Computed values

DFT-HSE06 gives Li on Zn's site next to N on O's site in InGaZnO4 in P2/m (Ga and Zn ordered in rows, charge +1, spin 1/2, on the O site with 2 Ga and 2 Zn at a mean 2.03 Å, about C1 symmetry, nucleus: Zn with 4 O at 1.95 to 2.21 Å, 2.34 Å from the atom with the most spin) (remark: this charge is never the stable one) a ⁶⁷Zn electric quadrupole coupling e²qQ/h of 29.7 MHz, an electric field gradient asymmetry parameter of 0.13, a Voronoi spin population of the atom of 0.037 electrons, a l = 0 projected spin population in the atom's PAW sphere of 0.003 electrons, a PAW-sphere p spin population of the atom of 0.011 electrons and a d contribution to the site's PAW-sphere spin magnetisation of 0.014 electrons.
optB88-vdW//r²SCAN+rVV10 predicts that the reaction O-[C3H9Si]* + MoF6 → O-MoF5* + [C3H9Si]F at a full inhibitor layer of (dimethylamino)trimethylsilane (bound by SiMe3(NMe2) + H* → SiC3H9* + C2H7N; 2.8 per nm²), less one molecule per cell, on amorphous SiO2 with 4.1 OH per nm² (1.45 nm² cell) (remark: not checked against measurements; an unconfirmed saddle; one patch of a glass that a learned potential made; the slab has a lower form) has an apparent barrier (transition state vs. separated reactants) of 1.13 eV and an E_TS − E_IS, with the adsorbed state as initial state (IS) of 1.65 eV.
r²SCAN+rVV10 gives an unsupported 8-cation-layer HfO2 (110) slab cleaved from the monoclinic P21/c phase (clean film held at -1.5% biaxial lattice strain) (remark: not checked against measurements; the k-mesh can miss a band edge) an E_vac − E_CBM(bulk) averaged over both faces of 1.58 eV.
transition-state theory on r²SCAN+rVV10 gives the reaction Si-H* + RuCpEt(CO)2 → Si-Ru(C5H5)(CO)2* + C2H6 (RuCpEt(CO)2 = dicarbonyl(cyclopentadienyl)(ethyl)ruthenium) on Si(100)-(2×1), with one H on each dimer atom (1.18 nm² cell, gas at 10 Pa) (remark: this method missed its lab check on sticking probabilities; a lower path may exist; with estimated vibrations) a log10(ν / s⁻¹) of the reaction out of the adsorbed state at 250 °C of 13.4 and a log10 k_fwd (k_fwd in s⁻¹, adsorbed reactant) at 250 °C of -5.8.
harmonic transition-state theory on RPBE//rev-vdW-DF2 predicts that the reaction SiH4* → SiH3* + H* on Ni/Si-terminated NiSi(111) precovered with 1.3 (Cp) per nm² (supercell area of 1.54 nm²) (remark: the barrier may be too low, as DFT didn't follow the whole path) has a log10 k_b (s⁻¹ per site, unit coverages) at 300 °C of -1.1 and a log10 of the reactive sticking coefficient at 300 °C, neglecting site blocking by the layer of -6.0.
rev-vdW-DF2 gives RuO* + * → Ru* + O* on Ru(0001), with * a surface site a Ru-O bond length in the transition state (breaking bond) of 2.35 Å, a magnitude of the imaginary frequency at the transition state in the rigid-slab approximation of 211 cm⁻¹, a net adsorbate charge at the transition state from Bader analysis of -0.72 e and a ΔE_ZPE‡ for the forward reaction of -0.02 eV.